Formula	Case	Method	Remark	Result
one Cr atom on defect-free freestanding single-layer 1H-MoTe2	adsorption site, 63-atom periodic sheet	r²SCAN+rVV10	-	HOMO level, with the atom-side vacuum level as zero -4.13 eV; energy of the lowest unoccupied state referenced to the atom-side vacuum level -3.82 eV
Si-Si bond cleavage in Si(SiH3)(OH)2-SiH3 (a cluster model of silicon) by HF2⁻ in aqueous solution	1 M etchant, 3 more waters treated explicitly, associative channel	DLPNO-CCSD(T)/CBS//B3LYP-D4 plus ωB97M-V/SMD solvation	this method missed its lab check; the change with temperature is unreliable	log10 of the Eyring rate constant per bond (s⁻¹) at 80 °C and 1 M etchant 2.8
gaseous ZnEt	name: ethylzinc	ωB97M-V//ωB97X-D3(BJ)	-	cation relaxation energy (E_relaxed − E_neutral geometry) -0.11 eV; energy of the relaxed anion relative to the anion at the neutral geometry -0.03 eV
clean TiN(100)	C atom (bonded to 3 H and Si; one of 2 alike) of intact adsorbed SiMe2(NMe2)2, surface concentration Γ = 0.86 nm⁻²	RPBE ΔSCF on r²SCAN+rVV10 geometries	not checked against measurements; the hole is probably overscreened in this small cell	work-function-corrected C 1s BE shift (adsorbate-free surface Φ added) relative to C bonded to 3 H and Si in gas-phase Me2Si(NMe2)2 -1.13 eV
a-In-Zn-O (cation ratio In:Zn = 2:1)	O atom (bonded to 3 In and 1 Zn; 3.89 Å from the defect) at interstitial H (charge -1; as a hydroxyl; nearest metals In at 2.5 Å, Zn at 2.6 Å, In at 2.7 Å, In at 2.9 Å and In at 2.9 Å)	LAK on r²SCAN geometries	such values missed their lab check; a learned potential made the glass; it may ionize in a larger cell; metals trap two of the electrons, and in HSE06 such forms are almost never as stable as charge +1; includes a lasting rearrangement of the glass	¹⁷O C_Q 3.14 MHz
CH3N(CH3)CH2CN(CH2)CH3* → CH3N(CH3)CH2CN(CH)CH3* + H* on Al/Co-terminated CoAl(110)	-	r²SCAN+rVV10//rev-vdW-DF2	not checked against measurements; the slab's lower magnetic state isn't used	reaction energy for separately adsorbed reactants and products -0.46 eV
a-In-Ga-O (cation ratio In:Ga = 1:5)	Ga atom (bonded to 4 O; 2.70 Å from the defect) at interstitial H (charge +1; as a hydroxyl; nearest metals Ga at 2.5 Å, Ga at 2.5 Å, Ga at 2.7 Å, Ga at 2.8 Å and Ga at 3.1 Å)	r²SCAN	not checked against measurements; a learned potential made the glass; without the cell's charged background, about 0.2 eV higher per unit of positive charge; with the core hole its sign may differ	initial-state ΔBE(Ga 1s) vs. the Ga mean in the defect-free film 0.29 eV; initial-state Ga 1s core-level binding energy shift relative to the same atom in the defect-free structure 0.19 eV
aqueous cleavage of the Hf-O bond of Hf(OH)3-OZr(OH)3 (a cluster model of doped or mixed HfO2) by HF	3 added explicit waters, c(etchant) = 1 mol/L, via initial addition of the new group to the metal	PBE0-D3(BJ)/SMD//B3LYP-D4	this method missed its lab check; the metal has fewer neighbors than in many solids, so may react far more easily than its film; the metal may hold too few waters; ωB97M-V's barriers on metals are below measured ones; forms with a further bridge, which can be much lower, were left out	overall free-energy barrier ΔG‡ (25 °C, largest climb from the reactants or any earlier minimum) 58.4 kJ/mol; log10 of the Eyring rate constant per bond (s⁻¹) at 25 °C and 1 M etchant 2.6
fully strained (unrelaxed in-plane) epitaxial Zn layer on Ag(110)	-	RPBE	the same calculation in r2SCAN+rVV10 missed its lab check on wetting	energy change per atom on transferring metal from its unstrained bulk to monolayer 1 (negative when it wets) -0.09 eV; difference in surface energy between the 1 ML-covered and clean substrate, film atoms referenced to the bulk metal -0.12 J m-2; −E_ads per atom for the first monolayer, relative to free atoms (positive = bound) 0.83 eV; energy per atom to bury the first monolayer beneath the top substrate layer 0.05 eV
reaction Co(Cp)* → Co(cyclo[CCHCHCHCH])* + H* on Si-terminated CoSi2(111)	-	RPBE//rev-vdW-DF2	-	forward activation barrier from the adsorbed reactant 2.02 eV
gas-phase reaction TaCl4(OMe) → TaCl3(OMe) + Cl	-	a collision-limit estimate on r²SCAN-D4//PBE0-D3(BJ)	not checked against measurements	log10 of an upper bound on the high-pressure rate constant in s⁻¹ at 200 °C -25.5; log10 of an upper bound on the high-pressure rate constant in s⁻¹ at 300 °C -18.1; log10 of an upper bound on the high-pressure rate constant in s⁻¹ at 400 °C -12.8
(10-10) 180° domain wall in wurtzite Zn0.750Cd0.250O	zigzag inversion domain wall IDB*, one random distribution of the alloying elements, 216 sites in the model	r²SCAN+rVV10	-	unit-cell edge a of a single domain 3.320 Å; monodomain lattice parameter c 5.303 Å